the gas-phase protolysis SiHBr3 + H2 → SiH2Br2 + HBr | ωB97X-D3(BJ) | entropy of the singlet transition state relative to the separated reactants at 298 K and 1 bar -103.5 J/(mol K) | ΔZPVE from the separated reactants to the singlet TS 9.5 kJ mol⁻¹
the gas-phase protolysis B(CH3)3 + N2H4 → B(CH3)2(NHNH2) + CH4 | ωB97X-D3(BJ) | entropy of the singlet transition state relative to the separated reactants at 298 K and 1 bar -177.8 J/(mol K) | ΔZPVE from the separated reactants to the singlet TS 1.4 kJ mol⁻¹